rhombohedral Sc2Ir3Ge in R-3m; r2SCAN; interband contribution to ε2 at 0.5 eV: 62; interband contribution to ε2 at 0.75 eV: 67; interband contribution to ε2 at 1 eV: 42; interband contribution to ε2 at 1.25 eV: 36; interband contribution to ε2 at 1.5 eV: 27; interband contribution to ε2 at 2 eV: 21
trigonal Mg6Ir2Cu in P-3m1; r2SCAN; interband contribution to ε2 at 0.5 eV: 79; interband contribution to ε2 at 0.75 eV: 64; interband contribution to ε2 at 1 eV: 37; interband contribution to ε2 at 1.25 eV: 20; interband contribution to ε2 at 1.5 eV: 16; interband contribution to ε2 at 2 eV: 14
Ba3In2Ge3 in Cmcm; r2SCAN; interband contribution to ε2 at 3 eV: 18; interband contribution to ε2 at 5 eV: 5.1
ZrFeAl in Imma; r2SCAN; interband contribution to ε2 at 3 eV: 13; interband contribution to ε2 at 5 eV: 7.6